- B4 Zn0.67Mg0.33O with 2.08 uncompensated O vacancies per 100 O sites, cell and ions relaxed to zero stress, one Zn32Mg16O47 SQS cell, single ferroelectric domain: r2SCAN+rVV10 (remark: not checked against measurements) elastic constant C11 201 GPa, elastic constant C12 116 GPa, elastic constant C13 104 GPa, elastic constant C33 191 GPa, elastic constant C44 43 GPa
- Pca2₁ ZrO2 with 6.25% Si on the cation sites, (001)-oriented film, ε = -2% (biaxial), one Zr30Si2O64 special quasirandom structure, monodomain, x1 along the long cell axis, x3 along P referenced to fluorite: LDA (remark: not checked against measurements) elastic constant C11 395 GPa, elastic constant C22 382 GPa, elastic constant C33 421 GPa, elastic constant C23 153 GPa, elastic constant C13 141 GPa, elastic constant C12 179 GPa
- Pca2₁ ZrO2 with 12.5% Ce on the cation sites, mechanically free, single Zr28Ce4O64 SQS, monodomain, long axis as 1, polarization as 3, sign of P taken from the fluorite reference: HSE06 (remark: not checked against measurements) elastic constant C11 322 GPa, elastic constant C22 394 GPa, elastic constant C33 391 GPa, elastic constant C23 136 GPa, elastic constant C13 102 GPa, elastic constant C12 130 GPa
- wurtzite ZnO with Cd on 25% of the cation sites, (0001) film at +1% biaxial strain, one quasi-random Zn36Cd12O48 cell, single domain: GGA-PBEsol (remark: not checked against measurements; the gap is narrow, which makes responses unsure) elastic constant C11 178 GPa, elastic constant C12 113 GPa, elastic constant C13 101 GPa, elastic constant C33 164 GPa, elastic constant C44 32 GPa
- AlN (wurtzite), Zn content 8.33% and Hf content 8.33% of cation sites, (0001) growth plane, +2% biaxial strain, one quasi-random Al40Zn4Hf4N48 simulation cell, free of domain walls: r2SCAN+rVV10 (remark: not checked against measurements) elastic constant C11 333 GPa, elastic constant C12 120 GPa, elastic constant C13 113 GPa, elastic constant C33 269 GPa, elastic constant C44 116 GPa
- Lu-doped polar orthorhombic HfO2 (Pca2₁) with Lu on 6.25% of cation sites and charge-compensating vacancies on 1.56% of O sites, (001)-oriented film, ε = 0% (biaxial), one Hf30Lu2O63 special quasirandom structure, monodomain, x1 along the long cell axis, x3 along P referenced to fluorite: LDA (remark: not checked against measurements) elastic constant C11 412 GPa, elastic constant C22 403 GPa, elastic constant C33 396 GPa, elastic constant C23 139 GPa, elastic constant C13 135 GPa, elastic constant C12 169 GPa
- Y-doped polar orthorhombic Hf0.5Zr0.5O2 (Pca2₁) with Y on 6.25% of cation sites and charge-compensating vacancies on 1.56% of O sites, (001)-oriented film, ε = +3% (biaxial), one Hf15Zr15Y2O63 special quasirandom structure, monodomain, x1 along the long cell axis, x3 along P referenced to fluorite: LDA (remark: not checked against measurements) elastic constant C11 239 GPa, elastic constant C22 346 GPa, elastic constant C33 325 GPa, elastic constant C23 105 GPa, elastic constant C13 78 GPa, elastic constant C12 67 GPa
- wurtzite AlN with Sr on 25% of the cation sites and Hf on 25% of the cation sites, stress-free, one quasi-random Al24Sr12Hf12N48 cell, single domain: HSE06 (remark: not checked against measurements) elastic constant C11 209 GPa, elastic constant C12 111 GPa, elastic constant C13 100 GPa, elastic constant C33 158 GPa, elastic constant C44 67 GPa
- wurtzite AlN with Ca on 12.5% of the cation sites and Sn on 12.5% of the cation sites, stress-free, one quasi-random Al36Ca6Sn6N48 cell, single domain: GGA-PBEsol (remark: not checked against measurements) elastic constant C11 289 GPa, elastic constant C12 123 GPa, elastic constant C13 104 GPa, elastic constant C33 266 GPa, elastic constant C44 83 GPa
- ZrO2:(Al,F) in the polar Pca2₁ phase, 6.25% cation-site Al and 3.12% anion-site F, mechanically free, single Zr30Al2O62F2 SQS, monodomain, long axis as 1, polarization as 3, sign of P taken from the fluorite reference: LDA (remark: not checked against measurements) elastic constant C11 356 GPa, elastic constant C22 384 GPa, elastic constant C33 375 GPa, elastic constant C23 134 GPa, elastic constant C13 111 GPa, elastic constant C12 147 GPa
- Pca2₁ HfO2 with Al on 6.25% and Ta on 6.25% of the cation sites, mechanically free, single Hf28Al2Ta2O64 SQS, monodomain, long axis as 1, polarization as 3, sign of P taken from the fluorite reference: GGA-PBEsol (remark: not checked against measurements) elastic constant C11 339 GPa, elastic constant C22 387 GPa, elastic constant C33 387 GPa, elastic constant C23 129 GPa, elastic constant C13 99 GPa, elastic constant C12 130 GPa
- w-Ga0.75Sc0.25N:In with In at 4.17% of cation sites, cell and ions relaxed to zero stress, one Ga34Sc12In2N48 SQS cell, single ferroelectric domain: r2SCAN+rVV10 (remark: not checked against measurements) elastic constant C11 295 GPa, elastic constant C12 140 GPa, elastic constant C13 120 GPa, elastic constant C33 264 GPa, elastic constant C44 79 GPa